{"formula": "Ag2InSn", "sg": "P4/mmm", "case": "Al substituting for Sn, 12.5% Al", "xc": "GGA-PBEsol", "unit cell dimension a [Å]": 4.356, "lattice parameter c [Å]": 4.234, "average distance from the dopant site to its 12 nearest neighbors [Å]": 2.958, "ΔV/V (per-atom volumes) [%]": -1.327}
{"formula": "Hg₂CdTe₃", "sg": "C2", "xc": "GGA-PBEsol", "unit cell dimension a [Å]": 7.795, "b [Å]": 4.537, "lattice parameter c [Å]": 10.22, "ρ [g/cm3]": 8.245, "avg. NN distance r_NN [Å]": 2.744, "Cd–neighbour distance averaged over the 4 closest atoms [Å]": 2.854}
{"formula": "ZnGeSb2", "sg": "P-4m2", "xc": "rev-vdW-DF2", "unit cell dimension a [Å]": 4.276, "lattice parameter c [Å]": 5.456, "ρ [g/cm3]": 6.351, "avg. NN distance r_NN [Å]": 2.820, "mean interlayer distance [Å]": 5.456}
{"formula": "HfNiSi2", "sg": "Pmn21", "xc": "GGA-PBEsol", "unit cell dimension a [Å]": 3.830, "b [Å]": 5.616, "lattice parameter c [Å]": 5.128, "ρ [g/cm3]": 8.833, "avg. NN distance r_NN [Å]": 2.436, "minimum interatomic distance [Å]": 2.347}
{"formula": "ordered HfSn₀.₅Ge₀.₅O₄", "sg": "I4̄m2", "xc": "GGA-PBEsol", "unit cell dimension a [Å]": 6.726, "lattice parameter c [Å]": 6.519, "ρ [g/cm3]": 7.615, "avg. NN distance r_NN [Å]": 1.890, "Ge–neighbour distance averaged over the 4 closest atoms [Å]": 1.765}
{"formula": "ordered Ga₀.₈Al₀.₂P", "sg": "R3m", "case": "Sn dopant on a Ga site (Sn_{Ga}) (site 4 of 4), 25% Sn", "xc": "GGA-PBEsol", "unit cell dimension a [Å]": 3.873, "lattice parameter c [Å]": 49.71, "average distance from the dopant site to its 4 nearest neighbors [Å]": 2.621, "ΔV/V (per-atom volumes) [%]": 6.787}
{"formula": "ZnSiP₂", "sg": "P3m1", "xc": "GGA-PBE", "unit cell dimension a [Å]": 3.791, "lattice parameter c [Å]": 6.288, "ρ [g/cm3]": 3.298, "avg. NN distance r_NN [Å]": 2.267, "minimum interatomic distance [Å]": 2.193, "measured": "ZnSiP2 (I-42d): density = 3.39 g/cm³ (X-ray)"}
{"formula": "6H-ZnS", "sg": "P6₃mc", "xc": "r²SCAN", "unit cell dimension a [Å]": 3.805, "lattice parameter c [Å]": 18.69, "measured": "a = 3.82, c = 18.72 Å (6H)"}